Simulation summary

## 3C-SiC, Be_C, charge state +4, Be relaxed off-center, resembling an interstitial–vacancy pair
HSE06 (partly with r2SCAN force constants) + T-matrix results
remark: not checked against measurements; the defect's scattering is probably a little low; a weak resonance can come from the cell's size; from a small supercell, whose images affect the defect strongly
resonant phonon-scattering frequency: 5.9 THz